Computed values

At the ωB97X-D3(BJ) level, the gas-phase protolysis MoF6 + PH3 → Mo(PH2)F5 + HF shows an activation entropy at 298 K and 1 bar relative to the separated reactants on the singlet surface of -142.9 J/(mol K) and a ZPE(TS) − ΣZPE(isolated reactants) for the singlet path of 2.6 kJ mol⁻¹.

At the ωB97X-D3(BJ) level, the gas-phase reaction MoCp2 + Si(OH)(CH3)(OSiH3)2 → MoH(OSi(CH3)(OSiH3)2)Cp2 (second reactant: a molecular model of a silanol beside a methyl; surface modeled: a low-k organosilicate) shows an activation entropy ΔS‡ at 298 K and 1 bar (triplet pathway, relative to isolated reactants) of -209.9 J/(mol K) and a zero-point energy contribution to the activation enthalpy relative to the separated reactants on the triplet pathway of -0.7 kJ mol⁻¹.